At the r2SCAN+rVV10 level, Ru at the coherent Cu(111)/bilayer h-BN interface (one solute per 0.66 nm² of interface, lattice-matched at 1:1 surface cells with a 0° twist, mismatch strain of 0.7% and 0.7% taken up by BN) (remark: not checked against measurements; an idealized interface, with no sites tried inside the BN) shows a surface segregation energy E_seg^surf relative to substitution in bulk Cu, solute on the Cu fracture surface (negative if bound) of 0.16 eV.
According to r2SCAN meta-GGA, magnesium at the coincidence-lattice interface between Cu(111) and the C-terminated (-1-1-1) face of cubic 3C-SiC (one solute per 0.72 nm² of interface, lattice-matched at 13:9 surface cells with a 13.9° twist, mismatch strain of -1.4% and -1.4% taken up by SiC) (remark: not checked against measurements; an idealized interface, with no sites tried inside the SiC) has a surface segregation energy E_seg^surf relative to substitution in bulk Cu, solute on the Cu fracture surface (negative if bound) of -0.59 eV.
At the r2SCAN meta-GGA level, Zn at the Σ9 (111)/(-1-15)[1-10] asymmetric tilt grain boundary in fcc Cu (one solute atom per 1.00 nm²) (remark: not checked against measurements) shows a segregation energy to the free surface, referenced to a substitutional solute in bulk Cu, without solute migration to another surface site after cleavage (negative favours segregation) of -0.24 eV.